K2ErIO6 [R-3m]; r2SCAN shifted to the HSE06 gap (remark: 4f levels left out); onset of direct absorption at 1 per μm: 4.78 eV; theoretical onset above band gap: 0.73 eV; onset of direct absorption at 10 per μm: 5.30 eV; direct absorption at 589 nm: 0.00 per μm; efficiency of an ideal solar cell 0.5 μm thick by direct absorption: 0.0 %
LaBi3O4Cl4 [Amm2]; r2SCAN shifted to the HSE06 gap with spin–orbit coupling; onset of direct absorption at 1 per μm: 3.60 eV; theoretical onset above band gap: 0.38 eV; onset of direct absorption at 10 per μm: 4.18 eV; direct absorption at 589 nm: 0.00 per μm; efficiency of an ideal solar cell 0.5 μm thick by direct absorption: 1.0 %
ZnMnP2O7 [P2_1/c]; r2SCAN+U shifted to the HSE06 gap; onset of direct absorption at 1 per μm: 6.30 eV; theoretical onset above band gap: 1.36 eV; onset of direct absorption at 10 per μm: 7.71 eV; direct absorption at 589 nm: 0.00 per μm; efficiency of an ideal solar cell 0.5 μm thick by direct absorption: 0.0 %
B-type Lu2Si2O7; r2SCAN shifted to the HSE06 gap; onset of direct absorption at 1 per μm: 7.01 eV; theoretical onset above band gap: 0.64 eV; onset of direct absorption at 10 per μm: 7.77 eV; direct absorption at 589 nm: 0.00 per μm; efficiency of an ideal solar cell 0.5 μm thick by direct absorption: 0.0 %
Ba5Er2Al2ZrO13 [P63/mmc]; r2SCAN shifted to the HSE06 gap (remark: 4f levels left out); onset of direct absorption at 1 per μm: 4.30 eV; theoretical onset above band gap: 0.39 eV; onset of direct absorption at 10 per μm: 6.15 eV; direct absorption at 589 nm: 0.00 per μm; efficiency of an ideal solar cell 0.5 μm thick by direct absorption: 0.0 %
RbGaCl3 [P2_1/c]; r2SCAN+rVV10 shifted to the HSE06 gap; onset of direct absorption at 1 per μm: 5.33 eV; theoretical onset above band gap: 0.03 eV; onset of direct absorption at 10 per μm: 5.34 eV; direct absorption at 589 nm: 0.00 per μm; efficiency of an ideal solar cell 0.5 μm thick by direct absorption: 0.0 %
MnC6O2N6H8 [C2/m]; r2SCAN+rVV10 shifted to the HSE06 gap; onset of direct absorption at 1 per μm: 5.26 eV; theoretical onset above band gap: 0.12 eV; onset of direct absorption at 10 per μm: 6.62 eV; direct absorption at 589 nm: 0.00 per μm; efficiency of an ideal solar cell 0.5 μm thick by direct absorption: 0.0 %
SmGdO2Se [P3m1]; r2SCAN shifted to the HSE06 gap (remark: 4f levels left out); onset of direct absorption at 1 per μm: 4.00 eV; theoretical onset above band gap: 0.84 eV; onset of direct absorption at 10 per μm: 4.57 eV; direct absorption at 589 nm: 0.00 per μm; efficiency of an ideal solar cell 0.5 μm thick by direct absorption: 0.2 %
Ho2UO6 [Immm]; r2SCAN shifted to the HSE06 gap (remark: 4f levels left out); onset of direct absorption at 1 per μm: 3.78 eV; theoretical onset above band gap: 0.73 eV; onset of direct absorption at 10 per μm: 4.02 eV; direct absorption at 589 nm: 0.00 per μm; efficiency of an ideal solar cell 0.5 μm thick by direct absorption: 0.8 %
TlFeCl3 [C2/c]; r2SCAN+U+rVV10 shifted to the HSE06 gap; onset of direct absorption at 1 per μm: 3.58 eV; theoretical onset above band gap: 0.03 eV; onset of direct absorption at 10 per μm: 5.12 eV; direct absorption at 589 nm: 0.00 per μm; efficiency of an ideal solar cell 0.5 μm thick by direct absorption: 0.4 %
Rb3Cd2Br3Cl4 [Immm]; r2SCAN+rVV10 shifted to the HSE06 gap; onset of direct absorption at 1 per μm: 3.63 eV; theoretical onset above band gap: 0.51 eV; onset of direct absorption at 10 per μm: 5.43 eV; direct absorption at 589 nm: 0.00 per μm; efficiency of an ideal solar cell 0.5 μm thick by direct absorption: 0.6 %
RbSO2F [P2_1/m]; r2SCAN shifted to the HSE06 gap; onset of direct absorption at 1 per μm: 5.81 eV; theoretical onset above band gap: 0.00 eV; onset of direct absorption at 10 per μm: 5.89 eV; direct absorption at 589 nm: 0.00 per μm; efficiency of an ideal solar cell 0.5 μm thick by direct absorption: 0.0 %
RbSn2BrCl4 [I4/mcm]; r2SCAN+rVV10 shifted to the HSE06 gap; onset of direct absorption at 1 per μm: 3.45 eV; theoretical onset above band gap: 0.08 eV; onset of direct absorption at 10 per μm: 3.65 eV; direct absorption at 589 nm: 0.00 per μm; efficiency of an ideal solar cell 0.5 μm thick by direct absorption: 1.4 %
Ba2PbAs2O6 [R-3m]; r2SCAN shifted to the HSE06 gap; onset of direct absorption at 1 per μm: 4.12 eV; theoretical onset above band gap: 0.40 eV; onset of direct absorption at 10 per μm: 4.26 eV; direct absorption at 589 nm: 0.00 per μm; efficiency of an ideal solar cell 0.5 μm thick by direct absorption: 0.0 %
KBaOF [R3m]; r2SCAN shifted to the HSE06 gap; onset of direct absorption at 1 per μm: 5.41 eV; theoretical onset above band gap: 0.75 eV; onset of direct absorption at 10 per μm: 5.86 eV; direct absorption at 589 nm: 0.00 per μm; efficiency of an ideal solar cell 0.5 μm thick by direct absorption: 0.0 %
CaTiGe2O7 [C2]; r2SCAN shifted to the HSE06 gap; onset of direct absorption at 1 per μm: 5.06 eV; theoretical onset above band gap: 0.11 eV; onset of direct absorption at 10 per μm: 5.25 eV; direct absorption at 589 nm: 0.00 per μm; efficiency of an ideal solar cell 0.5 μm thick by direct absorption: 0.0 %
Mg2MnNbO6 [P1]; r2SCAN+U shifted to the HSE06 gap; onset of direct absorption at 1 per μm: 2.92 eV; theoretical onset above band gap: 0.03 eV; onset of direct absorption at 10 per μm: 3.16 eV; direct absorption at 589 nm: 0.00 per μm; efficiency of an ideal solar cell 0.5 μm thick by direct absorption: 3.8 %
CsBe2(HPO4)(PO4) [P-1]; r2SCAN shifted to the HSE06 gap; onset of direct absorption at 1 per μm: 8.94 eV; theoretical onset above band gap: 1.39 eV; onset of direct absorption at 10 per μm: 9.52 eV; direct absorption at 589 nm: 0.00 per μm; efficiency of an ideal solar cell 0.5 μm thick by direct absorption: 0.0 %
MnHfF6 [C2/m]; r2SCAN+U+rVV10 shifted to the HSE06 gap; onset of direct absorption at 1 per μm: 6.56 eV; theoretical onset above band gap: 0.70 eV; onset of direct absorption at 10 per μm: 8.25 eV; direct absorption at 589 nm: 0.00 per μm; efficiency of an ideal solar cell 0.5 μm thick by direct absorption: 0.0 %
C16H36Ag2N8O8 [P-1]; r2SCAN+rVV10 shifted to the HSE06 gap; onset of direct absorption at 1 per μm: 5.20 eV; theoretical onset above band gap: 0.19 eV; onset of direct absorption at 10 per μm: 6.10 eV; direct absorption at 589 nm: 0.00 per μm; efficiency of an ideal solar cell 0.5 μm thick by direct absorption: 0.0 %
C12H8ClFN4O7 [P-1]; r2SCAN+rVV10 shifted to the HSE06 gap; onset of direct absorption at 1 per μm: 2.99 eV; theoretical onset above band gap: 0.15 eV; onset of direct absorption at 10 per μm: 3.25 eV; direct absorption at 589 nm: 0.00 per μm; efficiency of an ideal solar cell 0.5 μm thick by direct absorption: 4.3 %
NaNpCl4 [Imma]; r2SCAN+rVV10 shifted to the HSE06 gap; onset of direct absorption at 1 per μm: 4.39 eV; theoretical onset above band gap: 0.65 eV; onset of direct absorption at 10 per μm: 4.60 eV; direct absorption at 589 nm: 0.00 per μm; efficiency of an ideal solar cell 0.5 μm thick by direct absorption: 0.1 %
C2H5N3NaO4PS [P-1]; r2SCAN+rVV10 shifted to the HSE06 gap; onset of direct absorption at 1 per μm: 5.07 eV; theoretical onset above band gap: 0.13 eV; onset of direct absorption at 10 per μm: 6.13 eV; direct absorption at 589 nm: 0.00 per μm; efficiency of an ideal solar cell 0.5 μm thick by direct absorption: 0.0 %
SrO2 [Pnma]; r2SCAN shifted to the HSE06 gap; onset of direct absorption at 1 per μm: 4.40 eV; theoretical onset above band gap: 0.15 eV; onset of direct absorption at 10 per μm: 7.26 eV; direct absorption at 589 nm: 0.00 per μm; efficiency of an ideal solar cell 0.5 μm thick by direct absorption: 0.0 %
LuOBr [R-3m]; r2SCAN+rVV10 shifted to the HSE06 gap; onset of direct absorption at 1 per μm: 5.39 eV; theoretical onset above band gap: 0.33 eV; onset of direct absorption at 10 per μm: 6.30 eV; direct absorption at 589 nm: 0.00 per μm; efficiency of an ideal solar cell 0.5 μm thick by direct absorption: 0.0 %
K2Ac2Zr3O10 [I4/mmm]; r2SCAN shifted to the HSE06 gap; onset of direct absorption at 1 per μm: 5.48 eV; theoretical onset above band gap: 0.54 eV; onset of direct absorption at 10 per μm: 6.41 eV; direct absorption at 589 nm: 0.00 per μm; efficiency of an ideal solar cell 0.5 μm thick by direct absorption: 0.0 %
MgMn2WO6 [P2_1/c]; r2SCAN+U shifted to the HSE06 gap; onset of direct absorption at 1 per μm: 3.51 eV; theoretical onset above band gap: 0.12 eV; onset of direct absorption at 10 per μm: 3.66 eV; direct absorption at 589 nm: 0.00 per μm; efficiency of an ideal solar cell 0.5 μm thick by direct absorption: 1.2 %
Sr2Al2O5 [Ima2]; r2SCAN shifted to the HSE06 gap; onset of direct absorption at 1 per μm: 5.12 eV; theoretical onset above band gap: 0.55 eV; onset of direct absorption at 10 per μm: 6.24 eV; direct absorption at 589 nm: 0.00 per μm; efficiency of an ideal solar cell 0.5 μm thick by direct absorption: 0.0 %
CaV2O5 [Pmmn]; r2SCAN+U shifted to the HSE06 gap; onset of direct absorption at 1 per μm: 3.36 eV; theoretical onset above band gap: 0.03 eV; onset of direct absorption at 10 per μm: 3.77 eV; direct absorption at 589 nm: 0.00 per μm; efficiency of an ideal solar cell 0.5 μm thick by direct absorption: 1.8 %
Na2S2O8 [P-1]; r2SCAN shifted to the HSE06 gap; onset of direct absorption at 1 per μm: 6.45 eV; theoretical onset above band gap: 0.10 eV; onset of direct absorption at 10 per μm: 7.44 eV; direct absorption at 589 nm: 0.00 per μm; efficiency of an ideal solar cell 0.5 μm thick by direct absorption: 0.0 %
Er4Si2O7S3 [I4_1/amd]; r2SCAN shifted to the HSE06 gap (remark: 4f levels left out); onset of direct absorption at 1 per μm: 3.99 eV; theoretical onset above band gap: 0.36 eV; onset of direct absorption at 10 per μm: 4.51 eV; direct absorption at 589 nm: 0.00 per μm; efficiency of an ideal solar cell 0.5 μm thick by direct absorption: 0.1 %
NaV(HPO4)2 [C2/c]; r2SCAN+U shifted to the HSE06 gap; onset of direct absorption at 1 per μm: 3.68 eV; theoretical onset above band gap: 0.30 eV; onset of direct absorption at 10 per μm: 5.41 eV; direct absorption at 589 nm: 0.00 per μm; efficiency of an ideal solar cell 0.5 μm thick by direct absorption: 0.2 %